DFT results

Formula & System & Method & Remark & Result \\
\hline
a-HfO2/a-InGaZnO4 stack & O atom (bonded to 1 H at 0.99 Å, 1 Zn at 1.99 Å and 1 Hf at 2.10 Å; bonded to the added H; 0.7 Å into the amorphous InGaZnO4 from the interface) at an O vacancy with added H (charge +3; 0.2 Å into the amorphous InGaZnO4 from the interface) in a stack & PBEsol ΔSCF on HSE06 geometries & atoms' shifts narrowly missed their lab check; one small model of the interface; includes a wider rearrangement of the stack; atoms move off their sites; the passivant doesn't stay bonded at the defect & O 1s core-level shift relative to the same atom in the defect-free structure 1.05 eV; initial-state component of the O 1s CLS vs. the same atom in the defect-free cell 0.28 eV; O 1s chemical shift due to final-state effects, relative to the same atom in the defect-free system 0.77 eV \\
amorphous mixed oxide of indium, gallium and zinc in the atomic proportions 2:2:1 & O atom (neighbours Ga at 1.86 Å (which has 4 O), Zn at 1.95 Å (4 O), Zn at 1.97 Å (4 O)), defect-free, melt-quenched sample 5 & LAK ΔSCF on r2SCAN geometries & not checked against measurements; a learned potential made the glass & oxygen 1s core-level binding energy minus its mean value in the film without defects -0.11 eV \\
clean (100)-oriented TiN surface & O atom (bonded to C, and to Ti of the surface; one of 2 alike) of intact adsorbed CO2, areal coverage of 0.86 per square nanometer & r2SCAN ΔSCF on r2SCAN+rVV10 geometries & not checked against measurements & ΔBE(O 1s) vs. O bonded to C in CO2(g) (adsorbate-free surface work function Φ added) -7.27 eV; O 1s CLS in the initial-state approximation, relative to O bonded to C in gas-phase CO2, after addition of the adsorbate-free slab's work function -3.05 eV; O 1s final-state shift (screening part only) vs. C-bonded O in CO2(g), after adding the adsorbate-free surface work function -4.22 eV \\
low quartz (SiO2) & Sn–As complex (SnSi–AsSi), charge +1, atom: O with 1 As at 1.67 Å and 1 Sn at 2.00 Å, 1.7 Å from the defect & r2SCAN ΔSCF & such values missed their lab check & O 1s binding energy shift with respect to the pristine bulk 1.47 eV; initial-state O 1s binding-energy shift with respect to the pristine crystal 2.35 eV; core-hole screening component of the oxygen 1s XPS chemical shift vs. the defect-free crystal -0.88 eV \\
amorphous InGaZnO4 cooled from the melt at 270 K/ps & O atom (of a hydroxyl; neighbours In at 2.12 Å (which has 6 O), In at 2.30 Å (6 O), In at 2.41 Å (4 O); H at 1.022 Å; 1.02 Å from the defect) at interstitial H (charge -1; as a hydroxyl; nearest metals Zn at 2.6 Å, In at 2.7 Å, In at 2.7 Å, In at 2.7 Å and In at 2.9 Å) & r2SCAN ΔSCF & a learned potential made the glass; it may ionize in a larger cell; metals trap two of the electrons, and in HSE06 such forms are almost never as stable as charge +1; without the cell's charged background, about 0.2 eV higher per unit of positive charge & oxygen 1s core-level binding energy minus its mean value in the film without defects 0.47 eV \\
amorphous indium gallium oxide with an atomic In:Ga ratio of 1:2 & O atom (neighbours Ga at 1.81 Å (which has 4 O), In at 2.10 Å (6 O), In at 2.11 Å (6 O); 3.83 Å from the defect) at an O vacancy (charge +2; the missing O was bonded to 1 In and 2 Ga; nearest metals Ga at 1.8 Å, Ga at 2.2 Å, In at 2.7 Å, Ga at 3.5 Å and Ga at 3.5 Å) & LAK ΔSCF on r2SCAN geometries & not checked against measurements; a learned potential made the glass; includes a lasting rearrangement of the glass; without the cell's charged background, about 0.2 eV higher per unit of positive charge & oxygen 1s core-level binding energy minus its mean value in the film without defects -0.51 eV \\
SiO2 on Ge(001) & O atom (bonded to 2 Si at 1.62 to 1.63 Å with an angle of 142°; 5.1 Å into the amorphous SiO2 from the interface) in a stack & PBEsol ΔSCF on HSE06 geometries & atoms' shifts narrowly missed their lab check; one small model of the interface & core-level shift (CLS) of O 1s from its mean binding energy at interior sites of the amorphous SiO2 0.10 eV; initial-state component of the oxygen 1s chemical shift from the mean peak position inside the amorphous SiO2 0.13 eV; O 1s final-state shift vs. the mean BE inside the a-SiO2 layer -0.03 eV \\
SiO2 on the polar faces of 4H-SiC & O atom (bonded to 1 H at 0.96 Å and 1 Si at 1.60 Å with an angle of 120°; 3.3 Å into the amorphous SiO2 from the interface at the Si face (0001) of 4H-SiC) in a stack & HSE06 ΔSCF & atoms' shifts narrowly missed their lab check; one small model of the interface & core-level shift (CLS) of O 1s from its mean binding energy at interior sites of the amorphous SiO2 -0.44 eV \\
amorphous mixed oxide of indium, gallium and zinc in the atomic proportions 1:3:6 & O atom (neighbours Ga at 1.90 Å (which has 5 O), Zn at 1.91 Å (4 O), Zn at 2.01 Å (5 O), Zn at 2.22 Å (4 O)), defect-free, melt-quenched sample 4 & LAK ΔSCF on r2SCAN geometries & not checked against measurements; a learned potential made the glass & oxygen 1s core-level binding energy minus its mean value in the film without defects 0.03 eV \\
a-HfO2/a-SiO2 capacitor with TiN(001) top and bottom electrodes and an extra 1.7 O atoms per nm² & O atom (bonded to 2 Hf at 1.97 Å with an angle of 157°; 3.2 Å from the defect's centre; 4.5 Å into the amorphous HfO2 from the electrode's outer plane) at Al on Hf's site (2.4 Å into the amorphous HfO2 from the electrode's outer plane) in a stack & r2SCAN ΔSCF & atoms' shifts narrowly missed their lab check; one small model of the interface; includes a wider rearrangement of the stack & O 1s core-level shift relative to the same atom in the defect-free structure -0.56 eV \\
o-Hf0.5Zr0.5O2(100)/a-SiO2 heterostructure & O atom (bonded to 2 Zr at 2.03 to 2.10 Å and 1 Hf at 2.15 Å; 5.8 Å into the orthorhombic Hf0.5Zr0.5O2 from the interface) in a stack & PBEsol ΔSCF on HSE06 geometries & atoms' shifts narrowly missed their lab check; one small model of the interface; the alloy is an ordered stand-in & ΔBE(O 1s) vs. the o-Hf0.5Zr0.5O2 interior mean -0.10 eV; initial-state part of the O 1s shift (relative to the mean line inside the orthorhombic Hf0.5Zr0.5O2) -0.08 eV; final-state (screening) part of the O 1s shift (relative to the mean line inside the orthorhombic Hf0.5Zr0.5O2) -0.02 eV \\
a-Al2O3/a-InGaZnO4 stack & O atom (bonded to 1 H at 1.00 Å, 1 Sn at 1.97 Å and 1 Zn at 2.03 Å; bonded to the added H and Sn; 0.6 Å into the amorphous InGaZnO4 from the interface) at Sn on Ga's site with added H (charge +2; 0.5 Å into the amorphous InGaZnO4 from the interface) in a stack & HSE06 ΔSCF & atoms' shifts narrowly missed their lab check; one small model of the interface; includes a wider rearrangement of the stack; atoms move off their sites & E_B − ⟨E_B⟩ for O 1s (average taken inside the amorphous InGaZnO4 without the defect) 1.64 eV \\
amorphous mixed oxide of indium, gallium and zinc in the atomic proportions 1:2:1 & O atom (neighbours Ga at 1.82 Å (which has 4 O), In at 2.06 Å (4 O), In at 2.24 Å (5 O); 3.21 Å from the defect) at an O vacancy (charge +2; the missing O was bonded to 2 Ga and 1 Zn; nearest metals Zn at 2.1 Å, Ga at 2.7 Å, Ga at 2.9 Å, Ga at 3.3 Å and Ga at 3.3 Å) & LAK ΔSCF on r2SCAN geometries & not checked against measurements; a learned potential made the glass; includes a lasting rearrangement of the glass; without the cell's charged background, about 0.2 eV higher per unit of positive charge & oxygen 1s core-level binding energy minus its mean value in the film without defects -0.41 eV \\
SiO2/Si(001) (model 3) & O atom (bonded to 2 Si at 1.63 to 1.64 Å with an angle of 132°; 2.5 Å from the defect's centre; 2.8 Å into the amorphous SiO2 from the interface) at an O vacancy (charge 0; 2.7 Å into the amorphous SiO2 from the interface) in a stack & HSE06 ΔSCF & atoms' shifts narrowly missed their lab check; one small model of the interface & O 1s core-level shift relative to the same atom in the defect-free structure -0.32 eV \\
pristine (0001) facet of α-phase Al2O3 & O atom (bonded to 2 H, and to Al of the surface) of intact adsorbed H2O, areal coverage of 0.73 per square nanometer & r2SCAN ΔSCF on r2SCAN+rVV10 geometries & not checked against measurements & XPS chemical shift of O 1s vs. O bonded to 2 H in H2O(g) 1.14 eV; O 1s BE shift, initial-state part (reference: O bonded to 2 H in gas-phase H2O) 2.68 eV; electronic relaxation part of the oxygen 1s XPS shift, referenced to O attached to 2 H in H2O vapour -1.54 eV \\
hydroxylated anatase TiO2(001) slab with 4.7 terminally bound OH per nm² of surface & O atom (in C9H21O6Ti; bonded to H and O; donating an H bond to O) of the adsorbed product of the step O-Ti(OiPr)3* + O3 → O-Ti(OiPr)2(OCMe2-OOOH)* (earlier: Ti(OiPr)4 binds at O-H and loses OiPr as iPrOH), areal coverage of 0.78 per square nanometer & PBEsol ΔSCF on r2SCAN+rVV10 geometries & not checked against measurements; the real surface's full reconstruction is left out; the product may have lower forms; less sure, as electrons probably drifted into a level that the hole pulls down & O 1s XPS chemical shift referenced to the O-bonded O atom of gas-phase O3 -2.65 eV \\
hydroxylated MgO(111) (13.1 bridging OH/nm²) & O atom (bonded to O of the surface; accepting 2 H bonds from O) of adsorbed atomic O, areal coverage of 1.09 per square nanometer & PBEsol ΔSCF on r2SCAN+rVV10 geometries & not checked against measurements; at best metastable, as a reacted form is lower; less sure, as electrons probably drifted into a level that the hole pulls down & XPS chemical shift of O 1s vs. O bonded to 2 H in H2O(g) -6.12 eV \\
amorphous Si3N4 with NH2 and NH surface densities of 4.3 and 4.3 nm⁻², respectively & O atom (bonded to C, and to Si of the surface) of intact adsorbed butanal, areal coverage of 0.86 per square nanometer & PBEsol ΔSCF on r2SCAN+rVV10 geometries & not checked against measurements; one small patch, and a learned potential made the glass; the surface is metastable, as it has a lower form; at best metastable, as a reacted form is lower & core-level O 1s binding-energy shift (relative to O bonded to C in gaseous butanal) -3.08 eV \\
amorphous HfO2 on monolayer WS2 & O atom (bonded to 1 H at 0.96 Å and 3 Hf at 2.17 to 2.61 Å; 1.4 Å into the amorphous HfO2 from the interface) in a stack & HSE06 ΔSCF on HSE06+D3(BJ) geometries & atoms' shifts narrowly missed their lab check; one small model of the interface & core-level shift (CLS) of O 1s from its mean binding energy at interior sites of the amorphous HfO2 1.23 eV \\
amorphous mixed oxide of indium, gallium and zinc in the atomic proportions 1:3:2 & O atom (neighbours Ga at 1.84 Å (which has 4 O), Ga at 1.86 Å (5 O), Zn at 1.91 Å (5 O)), defect-free, melt-quenched sample 3 & LAK ΔSCF on r2SCAN geometries & not checked against measurements; a learned potential made the glass & oxygen 1s core-level binding energy minus its mean value in the film without defects 0.06 eV \\
amorphous mixed oxide of indium, gallium and zinc in the atomic proportions 2:1:2 & O atom (neighbours Zn at 1.98 Å (which has 4 O), Zn at 2.00 Å (4 O), In at 2.09 Å (5 O), Zn at 2.16 Å (5 O); 2.48 Å from the defect) at interstitial H (charge -1; as H on metal; nearest metals Zn at 1.5 Å, Zn at 1.9 Å, Zn at 2.3 Å, In at 2.7 Å and Zn at 3.3 Å) & HSE06 ΔSCF on r2SCAN geometries & not checked against measurements; a learned potential made the glass; usually not the lowest form at this charge; includes a lasting rearrangement of the glass; without the cell's charged background, about 0.2 eV higher per unit of positive charge & oxygen 1s core-level binding energy minus its mean value in the film without defects -0.68 eV \\
amorphous gallium zinc oxide with an atomic Ga:Zn ratio of 2:1 & O atom (of those within 4 Å) whose 1s level changes most at an O vacancy (charge 0) & HSE06 ΔSCF on r2SCAN geometries & not checked against measurements; a learned potential made the glass; some sites include a lasting rearrangement of the glass & average O 1s binding energy shift of 6 sites with respect to the O average in the defect-free film -0.50 eV; O 1s binding energy minus its mean over O atoms in the defect-free film, lowest of 6 sites -1.42 eV; O 1s chemical shift with respect to the average O 1s binding energy in the defect-free film, highest of 6 sites 0.29 eV; 1σ spread of the O 1s core-level binding-energy shift over 6 sites 0.69 eV \\
bare Rh(111) & O atom (bonded to O, and to Rh of the surface; one of 2 alike) of intact adsorbed O3, coverage 1.01 per nm² & r2SCAN ΔSCF on r2SCAN+rVV10 geometries & not checked against measurements; at best metastable, as a reacted form is lower & O 1s XPS BE shift (ref. O bonded to O in O3 gas, adsorbate-free surface WF added) -6.18 eV; initial-state part of the O 1s XPS chemical shift relative to oxygen bonded to one neighboring oxygen in O3 vapor (work function of the surface before adsorption added) -1.24 eV; ΔBE_final-state(O 1s) relative to O bonded to O in O3(g) after adding Φ of the adsorbate-free surface -4.94 eV \\
amorphous mixed oxide of indium, gallium and zinc in the atomic proportions 2:1:3 & O atom (neighbours Ga at 1.92 Å (which has 5 O), Zn at 1.98 Å (5 O), Zn at 1.98 Å (4 O), Ga at 2.14 Å (4 O); 2.7 Å from the defect) at an O vacancy (charge 0; the missing O was bonded to 1 In, 1 Ga and 2 Zn; nearest metals Ga at 1.7 Å, In at 1.9 Å, Zn at 2.0 Å, Zn at 2.6 Å and Ga at 2.8 Å) & HSE06 ΔSCF on r2SCAN geometries & not checked against measurements; a learned potential made the glass; it may ionize in a larger cell & oxygen 1s core-level binding energy minus its mean value in the film without defects -0.20 eV \\